InGa2As3 (Imm2), (100) surface, 4.1 Å film by PBEsol → surface energy σ 0.52 J m-2
PtPdSe2S2 (Pc, monoclinic), sheet, 2-layer-thick film by rev-vdW-DF2 → ionization energy 5.21 eV
In3GaTe3Se (Immm) by WC → formation energy per atom -0.33 eV atom⁻¹
wurtzite ZnO (P63mc), (10-10) surface, 11.2 Å film by PBE → calculated band gap 1.11 eV; vs experiment: bulk ZnO (P63mc): band gap = 3.37 eV (300 K)
TiAl3O6 (R3, rhombohedral) by r2SCAN → largest on-site spin moment 0.908 Bohr magnetons
TaWN2 (P3m1, trigonal) by rSCAN → density of states within about 0.4 eV of the Fermi energy 0.606 states/eV per atom
α-quartz GeO2 (P3221), (0001) surface, 11.4 Å film by r2SCAN → E_vac − E_CBM 4.33 eV
Mo4Se7S (R3m, rhombohedral), sheet, layer count 1 by r²SCAN+D3(BJ) (remark: doubtful) → E_vac − E_CBM 3.94 eV